{"compound": "MnRuO3(SO4)", "space_group": "P-1", "method": "r²SCAN+U+rVV10", "density [g/cm³]": 4.31, "energy above competing phases [meV/atom]": 58, "states at Fermi level [per eV per atom]": 0.07}
{"compound": "orthorhombic CuIrO4", "space_group": "Cmmm, orthorhombic", "method": "r2SCAN", "density [g/cm³]": 8.66, "cohesive energy [eV/atom]": 4.47, "states at Fermi level [per eV per atom]": 0.392}
{"compound": "VWSn2", "space_group": "Pmma", "method": "r2SCAN", "density [g/cm³]": 8.51, "energy above competing phases [meV/atom]": 74, "cohesive energy [eV/atom]": 4.79, "states at Fermi level [per eV per atom]": 0.37}
{"compound": "Zn5O4", "space_group": "I-4", "method": "r2SCAN", "density [g/cm³]": 6.15, "energy above competing phases [meV/atom]": 70, "cohesive energy [eV/atom]": 3.47}
{"compound": "orthorhombic ZnBeSe2", "space_group": "Pna2_1, orthorhombic", "method": "r²SCAN+rVV10", "density [g/cm³]": 4.93, "energy above competing phases [meV/atom]": 12, "cohesive energy [eV/atom]": 3.62}
{"compound": "monoclinic MnBeSi", "space_group": "P2_1/m, monoclinic", "method": "r2SCAN", "density [g/cm³]": 4.77, "energy above competing phases [meV/atom]": 233, "cohesive energy [eV/atom]": 3.94}
{"compound": "monoclinic Ti3VN5", "space_group": "Cm, monoclinic", "method": "r2SCAN", "density [g/cm³]": 4.88, "cohesive energy [eV/atom]": 6.31, "states at Fermi level [per eV per atom]": 0.165}
{"compound": "orthorhombic Be2GeON2", "space_group": "Cmc2_1, orthorhombic", "method": "r2SCAN", "density [g/cm³]": 4.38, "energy above competing phases [meV/atom]": 44, "cohesive energy [eV/atom]": 5.44}
{"compound": "rhombohedral LiFe3Hf2V2O12", "space_group": "R3, rhombohedral", "method": "r²SCAN+U", "density [g/cm³]": 6.35, "energy above competing phases [meV/atom]": 96}
{"compound": "Fe2Ni", "space_group": "Pnma", "method": "r2SCAN", "density [g/cm³]": 8.22, "energy above competing phases [meV/atom]": 53, "cohesive energy [eV/atom]": 4.69, "states at Fermi level [per eV per atom]": 0.62}
{"compound": "Ir6Ge", "space_group": "Pmc21", "method": "r2SCAN", "density [g/cm³]": 19.67, "energy above competing phases [meV/atom]": 47, "cohesive energy [eV/atom]": 6.71, "states at Fermi level [per eV per atom]": 0.75}
{"compound": "rhombohedral Hf2Ta4W7", "space_group": "R-3m, rhombohedral", "method": "r2SCAN", "density [g/cm³]": 16.88, "energy above competing phases [meV/atom]": 64, "cohesive energy [eV/atom]": 7.78, "states at Fermi level [per eV per atom]": 0.62}
{"compound": "orthorhombic Ti2V3P5", "space_group": "C222_1, orthorhombic", "method": "r²SCAN+rVV10", "density [g/cm³]": 4.53, "energy above competing phases [meV/atom]": 39, "cohesive energy [eV/atom]": 5.29, "states at Fermi level [per eV per atom]": 0.38}
{"compound": "orthorhombic ZnMnGeO4", "space_group": "Pnma, orthorhombic", "method": "r²SCAN+U", "density [g/cm³]": 5.19, "energy above competing phases [meV/atom]": 23}
{"compound": "hexagonal YZrO2N", "space_group": "P6_3cm, hexagonal", "method": "r2SCAN", "density [g/cm³]": 5.39, "energy above competing phases [meV/atom]": -20, "cohesive energy [eV/atom]": 7.22}
{"compound": "tetragonal AgBe2InTe4", "space_group": "I-4, tetragonal", "method": "r²SCAN+rVV10", "density [g/cm³]": 5.72, "energy above competing phases [meV/atom]": 22, "cohesive energy [eV/atom]": 3.32}
{"compound": "BiGaO2(CO3)", "space_group": "P212121", "method": "r²SCAN+rVV10", "density [g/cm³]": 6.06, "cohesive energy [eV/atom]": 5.08}
{"compound": "trigonal Y4Ge", "space_group": "P-3m1, trigonal", "method": "r2SCAN", "density [g/cm³]": 4.58, "energy above competing phases [meV/atom]": 254, "cohesive energy [eV/atom]": 4.31, "states at Fermi level [per eV per atom]": 0.82}
{"compound": "triclinic In2SiTe5", "space_group": "P-1, triclinic", "method": "r²SCAN+rVV10", "density [g/cm³]": 5.58, "energy above competing phases [meV/atom]": 44, "cohesive energy [eV/atom]": 3.10, "states at Fermi level [per eV per atom]": 0.03}
{"compound": "monoclinic MnFeO2", "space_group": "C2/m, monoclinic", "method": "r²SCAN+U", "density [g/cm³]": 5.59, "energy above competing phases [meV/atom]": 37}
{"compound": "monoclinic KNH2", "space_group": "P2_1/m, monoclinic", "method": "r2SCAN", "density [g/cm³]": 1.75, "cohesive energy [eV/atom]": 3.00, "measured": "density = 1.62 g/cm³"}
{"compound": "monoclinic Cu5O4", "space_group": "C2/m, monoclinic", "method": "r²SCAN+U", "density [g/cm³]": 6.49, "energy above competing phases [meV/atom]": 75}
{"compound": "trigonal K4LiSn2N3", "space_group": "P31m, trigonal", "method": "r2SCAN", "density [g/cm³]": 3.59, "energy above competing phases [meV/atom]": 271, "cohesive energy [eV/atom]": 2.61}
{"compound": "TaFe3Co8Ga4", "space_group": "P4/mmm", "method": "r2SCAN", "density [g/cm³]": 9.55, "energy above competing phases [meV/atom]": 81, "cohesive energy [eV/atom]": 4.65, "states at Fermi level [per eV per atom]": 0.31}
{"compound": "orthorhombic Y2SnSe4", "space_group": "Pnma, orthorhombic", "method": "r²SCAN+rVV10", "density [g/cm³]": 5.28, "energy above competing phases [meV/atom]": 38, "cohesive energy [eV/atom]": 4.94}
{"compound": "rhombohedral AlCrGeSe5", "space_group": "R3m, rhombohedral", "method": "r²SCAN+rVV10", "density [g/cm³]": 5.02, "energy above competing phases [meV/atom]": 81, "cohesive energy [eV/atom]": 3.75, "states at Fermi level [per eV per atom]": 0.16}
{"compound": "orthorhombic CoMn3O4", "space_group": "Amm2, orthorhombic", "method": "r²SCAN+U", "density [g/cm³]": 4.40, "energy above competing phases [meV/atom]": 60}
{"compound": "orthorhombic NbRuIn2Sn3", "space_group": "Fmm2, orthorhombic", "method": "r2SCAN", "density [g/cm³]": 8.32, "energy above competing phases [meV/atom]": 75, "cohesive energy [eV/atom]": 4.00, "states at Fermi level [per eV per atom]": 0.45}
{"compound": "rhombohedral Al2RuVO6", "space_group": "R3, rhombohedral", "method": "r²SCAN+U", "density [g/cm³]": 5.27, "energy above competing phases [meV/atom]": 138}
{"compound": "orthorhombic Ba2TiF6", "space_group": "Pbca, orthorhombic", "method": "r²SCAN+U", "density [g/cm³]": 4.94}
{"compound": "monoclinic ScGeBO5", "space_group": "C2/c, monoclinic", "method": "r²SCAN+rVV10", "density [g/cm³]": 4.79, "energy above competing phases [meV/atom]": 57, "cohesive energy [eV/atom]": 6.34}
{"compound": "MgRu5", "space_group": "Pbcm", "system": "no spin", "method": "r2SCAN", "density [g/cm³]": 9.77, "cohesive energy [eV/atom]": 5.44, "states at Fermi level [per eV per atom]": 0.778}